Relaxed structures from a DFT study of the reaction MoOCl4* → MoCl4* + O* on Mo(321) precovered with 7.2 Cl per nm²

They can include metastable forms and reference structures, such as a clean host or a free molecule. Learned potentials proposed many of the starting structures, and made any amorphous part.

A slab (Cl8Mo66), relaxed in rev-vdW-DF2 with the first 30 atoms held:
74
Lattice="9.9571 0 0 -1.9914 11.1768 0 0 0 25" pbc="T T F"
Mo 0 0 6
Mo 7.966 1.863 6
Mo 5.974 3.726 6
Mo 3.983 5.588 6
Mo 1.991 7.451 6
Mo 0 9.314 6
Mo 2.987 0.532 6.841
Mo 0.996 2.395 6.841
Mo 8.961 4.258 6.841
Mo 6.97 6.121 6.841
Mo 4.978 7.983 6.841
Mo 2.987 9.846 6.841
Mo 5.974 1.065 7.683
Mo 3.983 2.927 7.683
Mo 1.991 4.79 7.683
Mo 0 6.653 7.683
Mo 7.966 8.516 7.683
Mo 5.974 10.379 7.683
Mo 8.961 1.597 8.525
Mo 6.97 3.46 8.525
Mo 4.978 5.322 8.525
Mo 2.987 7.185 8.525
Mo 0.996 9.048 8.525
Mo -0.996 10.911 8.525
Mo 3.983 0.266 9.366
Mo 1.991 2.129 9.366
Mo 0 3.992 9.366
Mo 7.966 5.854 9.366
Mo 5.974 7.717 9.366
Mo 3.983 9.58 9.366
Mo 6.994 0.796 10.213
Mo 4.998 2.675 10.193
Mo 2.995 4.533 10.216
Mo 1.01 6.404 10.219
Mo -0.971 8.264 10.239
Mo 6.996 10.106 10.205
Mo 8.015 3.178 11.041
Mo 6.014 5.04 11.039
Mo 0.053 1.294 11.06
Mo 4.011 6.913 11.086
Mo 2.023 8.754 11.118
Mo 0.033 10.62 11.078
Mo 3.015 11.176 11.815
Mo 3.004 1.847 11.91
Mo 1.004 3.746 11.864
Mo -0.989 5.599 11.865
Mo 6.996 7.461 11.879
Mo 4.985 9.32 11.921
Mo 7.998 0.537 12.696
Mo 5.994 2.346 12.736
Mo 4.014 4.16 12.716
Mo 2.013 6.008 12.793
Mo 0.028 7.881 12.82
Mo 7.942 9.789 12.82
Mo 6.96 4.826 13.435
Mo 4.983 6.614 13.447
Mo 1.005 1.248 13.505
Mo 8.964 2.936 13.453
Mo 1.011 10.396 13.545
Mo 3.007 8.606 13.576
Mo 4.084 1.577 14.261
Mo -0.03 5.23 14.299
Mo 7.787 7.101 14.306
Mo 3.981 10.981 14.267
Mo 1.931 3.42 14.427
Mo 5.996 9.051 14.356
Cl 3.138 6.634 15.105
Cl -1.014 10.598 15.097
Cl -0.057 7.41 15.53
Cl 2.246 9.809 15.751
Cl 5.562 10.79 16.11
Cl 3.516 2.737 16.264
Cl 0.596 4.142 16.392
Cl 6.65 7.716 16.376
